BiIn [P4/mmm] by r2SCAN-L => DOS near EF (about ±0.2 eV) 0.580 states/eV per atom, ⟨vF⟩ 8.917 10⁵ m/s
Hg2SnGeAs4 [I-42m, no. 121] by TM => DOS near EF (about ±0.2 eV) 0.116 states/eV per atom
L12 PtNi3 [Pm-3m, no. 221] by r2SCAN => DOS near EF (about ±0.2 eV) 1.226 states/eV per atom, ⟨vF⟩ 2.991 10⁵ m/s, spin polarisation in the vicinity of the Fermi level -74.62 %, largest local spin magnetic moment μ_spin 0.879 Bohr magnetons
FeMn4 [I4/m, no. 87] by LDA (remark: not the ground state; doubtful) => DOS near EF (about ±0.2 eV) 1.496 states/eV per atom
SrIr3Ga2 [P6/mmm] by SCAN (remark: doubtful) => DOS near EF (about ±0.2 eV) 0.512 states/eV per atom
VAu2 [I4/mmm, no. 139] by LDA (remark: not the ground state) => DOS near EF (about ±0.2 eV) 1.079 states/eV per atom, ⟨vF⟩ 1.994 10⁵ m/s, spin polarisation in the vicinity of the Fermi level 66.60 %, largest local spin magnetic moment μ_spin 1.236 Bohr magnetons
BaAu2In2 [I4/mmm, no. 139] by PBEsol => DOS near EF (about ±0.2 eV) 0.595 states/eV per atom, modulus of rigidity (Hill average) 19.77 GPa, Hill-averaged Young's modulus 53.89 GPa, elastic stiffness coefficient c11 87.19 GPa, elastic stiffness coefficient c12 46.49 GPa, elastic stiffness coefficient c13 59.20 GPa
Zr2CoSi2 [C2/m], -0.8% uniaxial strain along [010] by optB86b-vdW => DOS near EF (about ±0.2 eV) 0.719 states/eV per atom
Hf2OS [P63/mmc, no. 194], same cell size and shape as Hf2CS by HISS => DOS near EF (about ±0.2 eV) 0.609 states/eV per atom
ScZr3O [Pm-3m, no. 221] by r2SCAN => DOS near EF (about ±0.2 eV) 1.004 states/eV per atom, modulus of rigidity (Hill average) 61.82 GPa, Hill-averaged Young's modulus 158.2 GPa, elastic stiffness coefficient c11 181.3 GPa, elastic stiffness coefficient c12 88.88 GPa, elastic stiffness coefficient c44 75.12 GPa
IrRhCu2 [P4mm, no. 99] by PBEsol => DOS near EF (about ±0.2 eV) 0.860 states/eV per atom, ⟨vF⟩ 3.122 10⁵ m/s, modulus of rigidity (Hill average) 105.1 GPa, Hill-averaged Young's modulus 274.0 GPa, elastic stiffness coefficient c11 386.8 GPa, elastic stiffness coefficient c12 165.2 GPa
IrRhIn2 [Fm-3m, no. 225] by BEEF-vdW => DOS near EF (about ±0.2 eV) 0.607 states/eV per atom, ⟨vF⟩ 3.904 10⁵ m/s
CuAg [I41/amd] by r2SCAN => DOS near EF (about ±0.2 eV) 0.281 states/eV per atom, ⟨vF⟩ 11.89 10⁵ m/s, ħω_p (directional average) 9.204 eV, intraband plasma energy for polarisation parallel to the basal plane 9.201 eV, bare c-axis plasma frequency ωp,c 9.209 eV, bulk resistivity × MFP, directional mean 7.647 10⁻¹⁶ Ω m²
HfFeNiSi2 [I-4m2, no. 119], [001] axis strained by -2.4%, remaining dimensions unchanged by r2SCAN => DOS near EF (about ±0.2 eV) 0.506 states/eV per atom, total energy per atom referenced to zero strain 8.942 meV/atom, uniaxial stress (tension positive) -8.977 GPa
HfZrTa2Si2 [Fmm2, no. 42] by PBEsol => DOS near EF (about ±0.2 eV) 0.540 states/eV per atom, modulus of rigidity (Hill average) 121.3 GPa, Hill-averaged Young's modulus 297.4 GPa, ħω_p (directional average) 3.996 eV, bulk resistivity × MFP, directional mean 14.26 10⁻¹⁶ Ω m², Voigt-Reuss-Hill Poisson ratio ν_VRH 0.226
rhombohedral LaFeO3, uniaxial strain ε = -2% along [0001] by optB86b-vdW => DOS near EF (about ±0.2 eV) 0.669 states/eV per atom, spin polarisation in the vicinity of the Fermi level -55.54 %, largest local spin magnetic moment μ_spin 2.906 Bohr magnetons; vs measured: unstrained LaFeO3 (Pnma): ordered moment 4.6 μB (for Fe)
CaCuGeH [P4/nmm] by rev-vdW-DF2 => DOS near EF (about ±0.2 eV) 0.341 states/eV per atom
VSe [P63/mmc] by LDA (remark: not the ground state) => DOS near EF (about ±0.2 eV) 1.131 states/eV per atom, ⟨vF⟩ 2.231 10⁵ m/s, spin polarisation in the vicinity of the Fermi level 38.44 %, largest local spin magnetic moment μ_spin 1.883 Bohr magnetons
MgPd5As [P4/mmm] by r2SCAN-L => DOS near EF (about ±0.2 eV) 0.347 states/eV per atom
GaZn5 [P-6m2, no. 187] by HSE06 => DOS near EF (about ±0.2 eV) 0.194 states/eV per atom
TaRuIrAl [Pmmm, no. 47] by LAK => DOS near EF (about ±0.2 eV) 0.412 states/eV per atom, ⟨vF⟩ 5.251 10⁵ m/s
HfNi5 [Cmmm], -3% biaxial strain in the (100) plane by HISS => DOS near EF (about ±0.2 eV) 0.304 states/eV per atom, total energy per atom referenced to zero strain 20.62 meV/atom, half-trace of the in-plane stress tensor (compression negative) -9.934 GPa
GdPdZn2Al [Imm2, no. 44] by HSEsol => DOS near EF (about ±0.2 eV) 0.446 states/eV per atom, spin polarisation in the vicinity of the Fermi level 1.21 %, largest local spin magnetic moment μ_spin 7.170 Bohr magnetons
Nb5Pt [C2/m, no. 12] by PBEsol => DOS near EF (about ±0.2 eV) 0.808 states/eV per atom, modulus of rigidity (Hill average) 66.25 GPa, Hill-averaged Young's modulus 179.6 GPa, Voigt-Reuss-Hill Poisson ratio ν_VRH 0.355, polycrystalline longitudinal sound velocity 5.252 km/s, isotropic aggregate VS 2.490 km/s